Calculated properties

bare Mo(110) versus amorphous Al2O3 with 7.2 F per nm², initial uptake of bis(ethylbenzene)molybdenum with no inhibitor, precursor at 10 Pa by transition-state theory on r2SCAN+rVV10 (no better than guessing on published processes) (remark: this method missed its lab check on sticking probabilities; first steps on ideal surfaces, not a film's selectivity; one patch of a glass that a learned potential made; the slab has a lower form; this approach missed its lab check on selectivity; uptake on Mo(110) may be too high; uptake on fluorinated Al2O3 is rough) -> uptake rate ratio, Mo(110) versus fluorinated Al₂O₃ (log10), at 150 °C 19.7, uptake rate ratio, Mo(110) versus fluorinated Al₂O₃ (log10), at 250 °C 16.1, uptake rate ratio, Mo(110) versus fluorinated Al₂O₃ (log10), at 350 °C 14.1